Computed values

Formula; Space group; Case; observed; Method; Theoretical E_gap [eV]
tetragonal AgZn2InSe4; I-4; -; -; hybrid DFT (HSE06); 1.4
rhombohedral YCo3; R-3m; -; -; revTPSS; 0.0
trigonal BiPa2S6; P-3; -; -; HSE06 with spin-orbit coupling; 0.8
tetragonal Ba2NiPdO5; P4/nmm; -; -; r2SCAN+U; 0.0
orthorhombic LaSbO3; Pnma; -; -; hybrid DFT (HSE06); 0.9
Ta3N2; I4/mmm; -; -; DFT (r2SCAN); 0.0
orthorhombic NaSr2AsI2; Pmmn; -; -; DFT (r2SCAN); 2.0
monoclinic Sn2(PO4)F; P2_1/c; -; -; r2SCAN+rVV10; 3.6
monoclinic Na5Cd4ReO10; C2/m; start: HSE06; -; GW (G0W0@HSE06); 3.0
monoclinic Ba12Lu5Bi9O42; C2/m; -; -; r2SCANh; 0.0
orthorhombic Ac2NI3; Pbcn; -; -; DD-RSH-CAM with spin-orbit coupling; 4.0
w-boron nitride; -; -; BN (hexagonal, P63/mmc): band gap 6.4 eV (approximate); DD-r2SCANH; 7.4
cubic RhSCl; F-43m; -; -; DFT (r2SCAN); 1.2
tetragonal Ca2Si (dicalcium silicide); P4/n; -; Ca2Si (Pnma): band gap 0.9 eV (298 K); hybrid DFT (HSE06); 0.8
tetragonal CuAu5Se3; P4/nmm; -; -; r2SCAN+rVV10; 0.0
rhombohedral NiSi(BO3)2; R-3; -; -; hybrid DFT (HSE06); 5.8
Zn4SbSe2Br; I-42m; -; -; DFT (r2SCAN); 1.3
monoclinic Al2B; C2/m; -; -; DFT (r2SCAN); 0.0
Th4AuAs3; R-3m; -; -; hybrid DFT (HSE06); 0.0
rhombohedral AuGeP; R3m; -; -; hybrid DFT (HSE06); 1.2
low-temperature phase MnBi; P63/mmc; -; band gap 0 eV (low-temperature phase, NiAs type, metallic, no gap); DFT (r2SCAN); 0.0
cubic perovskite BaMoO3; -; -; -; DFT (r2SCAN); 0.0
tetragonal CrSb2O4; P4_2/mbc; -; -; DFT (r2SCAN); 0.0
monoclinic Zr2P3NO13; Cc; -; -; hybrid DFT (HSE06); 3.0